2H-WSe2 (P63/mmc) with Ru on 4.17% of the W sites (6.7×10²⁰ cm⁻³), bulk layered crystal, periodic array of neutral dopants, at the undoped r2SCAN+rVV10 lattice, site symmetry mm2, no spin-orbit coupling / LAK on r2SCAN+rVV10 geometries (remark: not checked against measurements; another form is close in energy, and other methods may prefer it; other states lie between the host-like edges) / calculated occupied–unoccupied gap of the doped cell on the sampled k-grid 0.485 eV
P63mc AlN containing 3.0×10²¹ cm⁻³ of S_N substitutional defects (6.25% of N sites), periodic dopants in the neutral charge state, lattice vectors of the r2SCAN-relaxed undoped host, spin-orbit effects omitted / LAK on r2SCAN geometries (remark: not checked against measurements; other states lie between the host-like edges) / calculated occupied–unoccupied gap of the doped cell on the sampled k-grid 1.377 eV